First-principles data

With HISS, we obtain for neutral Fᵢ in scheelite-type BaWO₄ (24-atom host supercell) (remark: doubtful) a computed widest gap near the Fermi level of 3.670 eV.
Calculations on a (001) slab of copper bismuth oxide (CuBiO₃) (space group P2₁/c, monoclinic) (slab thickness = 16.7 Å) with HSE06 yield a computed band gap of 1.85 eV.
Calculations on RuRhNiAl3 (space group P4mm) with LDA yield a formation energy of -0.84 eV per atom.
Calculations on a (110) slab of ruthenium oxide (RuO₂) (space group P4₂/mnm, tetragonal) (slab thickness = 15.8 Å) with HSE06 yield a computed band gap of 0.00 eV. In experiments on bulk RuO2 (rutile, P42/mnm), the band gap is 0 eV (metallic, no gap).
With HSE06, we obtain for Zr₄AuGa intermetallic (space group P4/mcc, tetragonal) (remark: doubtful: it includes the strain energy of another functional's geometry) a formation energy of -0.42 eV per atom.
With HSE06, we obtain for Ga₇As₂Sb₅ (space group I4̄m2, tetragonal) a computed widest gap near the Fermi level of 0.739 eV and a computed gap between filled and empty levels of 0.739 eV.
With PBEsol, we obtain for a (001) slab of barium copper selenide (BaCu₂Se₂) (space group Pnma, orthorhombic) (slab thickness = 10.6 Å) a mean distance to the nearest neighbour of 2.522 Å, a distance between the film's outermost nuclei of 8.823 Å and a shortest distance between two atoms of 2.329 Å.
Calculations on yttrium copper phosphide (YCu₄P₂) (space group P4₂/mnm, tetragonal) with r2SCAN yield a lattice constant a of 7.212 Å and a lattice constant c of 3.777 Å.
Calculations on Cd(Au) (site 1 of 2) in gold indium antimonide (Au₄InSb) (space group P2/c, monoclinic) (on 1 of 16 sublattice sites) with PBEsol yield a lattice constant a of 7.102 Å, a lattice constant b of 6.525 Å, a lattice constant c of 5.565 Å, a mean distance from the doped site to its 9 nearest neighbours of 2.956 Å and a change in volume per atom of 0.779 %.
Calculations on a (010) slab of titanium tungsten boride (TiWB₂) (space group Pmc2₁, orthorhombic) (slab thickness = 4.5 Å) with r2SCAN+SOC yield a density of states within about 0.2 eV of the Fermi level of 0.419 states/eV per atom.
With PBEsol, we obtain for YPt₂Al intermetallic (space group R3̄m, rhombohedral) (remark: without LO-TO splitting) a highest zone-center phonon frequency of 321 cm⁻¹.
Calculations on neutral V(In) (next to 1 In and 3 Se) in indium gallium selenide (In₂GaSe₃) (space group C2/m, monoclinic) (36-atom cell, chemical potentials of the pure elements) with PET-OMat-S+D3(BJ) (machine-learned potential) yield a formation energy of 2.62 eV.